DFT results

compound  space group  system  experimental value  method  remark  result
beta-silicon nitride  P63/m, no. 176  -  Si3N4 (amorphous): band gap = 5.0 eV (approximate value)  HSE06  -  computed band gap 5.70 eV
ZrSn2Se5S  -  free-standing 2D crystal  -  HSE03  -  computed band gap 0.92 eV
tetragonal Nb2VCN2  I4/mmm, no. 139  (110)-oriented surface, 4.3 Å thin film  -  r2SCAN  -  surface energy 1.34 J/m²
monoclinic LaYNb2O8  C2, no. 5  neutral antisite La on the Nb sublattice (La_Nb) (site 2 of 2), 24-atom cell, chemical potentials of the pure elements  -  SevenNet-0 (machine-learned potential)  -  formation energy 3.06 eV
monoclinic WSSe  Cm, no. 8  -  -  PBE+D3(BJ)  -  volume 18.7 Å³ per atom
rhombohedral Ba2BiTaO6  R-3, no. 148  neutral vacant Ba site (Vac_Ba), supercell of 40 atoms  -  PBE  -  mean outward shift of the defect site's first shell of neighbours 0.373 Å; largest shift of a host atom 0.386 Å
wurtzite indium phosphide  P63mc, no. 186  (10-10)-oriented surface, 14.6 Å thin film  InP (F-43m): electron affinity = 4.4 eV (approximate value)  LDA  -  electron affinity 4.26 eV
InGaSTe  C2  -  -  PBE  doubtful  mean electronic relative permittivity 10.51; long-wavelength refractive index (mean over directions) 3.242
trigonal Ga4Te2SeS  P3m1, no. 156  neutral antisite S on the Te sublattice (S_Te) (site 2 of 2), 32-atom cell, chemical potentials of the pure elements  -  PBEsol+D3(BJ)  doubtful: it includes the strain energy of another functional's geometry  formation energy -0.99 eV
orthorhombic TiMoAl4  Amm2, no. 38  neutral vacant Al site (Vac_Al) (site 2 of 4), -1% biaxial strain in the (010) plane of the ordered structure, 36-atom supercell  -  LDA  -  density of states within about 0.4 eV of the Fermi level 0.606 states/eV per atom
Na5LiC6  Imm2  -  -  PBEsol  -  shear modulus (Hill average) 12.02 GPa; Young's modulus (Hill average) 32.03 GPa; highest zone-centre vibration of the computed cell 1881 cm⁻¹; energy of mixing from LiC and NaC in the Immm structure 25.05 meV/atom; Poisson's ratio (Hill average) 0.332; longitudinal speed of sound in a polycrystal 5.433 km/s
diamond cubic Si  Fd-3m  (110) surface, 15.5 Å film, hydrogen-capped  bulk Si (Fd-3m): band gap = 1.11 eV (298 K)  HSE06@PBE  -  computed band gap 1.51 eV
monoclinic TiRhCl6  C2, no. 5  free-standing 2D crystal, 2-layer  -  LDA  -  electron affinity 5.40 eV
Lu4ScGaAl2O12  R3  -  -  rev-vdW-DF2  -  mean electron effective mass 0.45 electron masses
rhombohedral CdGeCl6  R3, no. 146  -  -  PBE+D3(BJ)  -  bulk modulus 15 GPa
cubic InGa  Pm-3m, no. 221  (110)-oriented surface, 15.0 Å thin film  -  LDA (VWN)  doubtful: it includes the strain energy of another functional's geometry  surface energy 0.50 J/m²
alpha-cristobalite SiO2  P41212  (100) surface, 5.0 Å film  SiO2 (amorphous): electron affinity = 0.9 eV (298 K)  SCAN  -  electron affinity 2.64 eV
monoclinic Ga3Al2P5  Cm, no. 8  -  -  PBEsol  -  volume 20.2 Å³ per atom
monoclinic W2Se3Te  C2/m, no. 12  -  -  r²SCAN+D3(BJ)  -  volume 21.9 Å³ per atom
hexagonal CSi5  P-6m2, no. 187  neutral vacant Si site (Vac_Si) (site 4 of 5), supercell of 36 atoms  -  GFN1-xTB (tight binding)  -  density of states within about 0.4 eV of the Fermi level 0.246 states/eV per atom
tetragonal HZO (HfZrO4)  P-4m2, no. 115  neutral vacant Hf site (Vac_Hf), supercell of 24 atoms  -  LDA  -  net spin moment of the cell 4.002 μB; largest spin moment on one atom 0.528 μB
vacancy-ordered double perovskite cesium hexabromoplatinate  Fm-3m, no. 225  (110)-oriented surface, 15.0 Å thin film  -  r2SCAN  -  mean distance to the nearest neighbour 2.771 Å; distance between the film's outermost nuclei 14.88 Å; shortest distance between two atoms 2.480 Å
monoclinic Al4P2AsSb  Cm, no. 8  (010)-oriented surface, 4.1 Å thin film  -  PBE+D3(BJ)  -  ionization potential 5.50 eV
orthorhombic Pt2InAs  Pmn21, no. 31  (100)-oriented surface, 7.4 Å thin film  -  PBEsol  -  surface energy 1.18 J/m²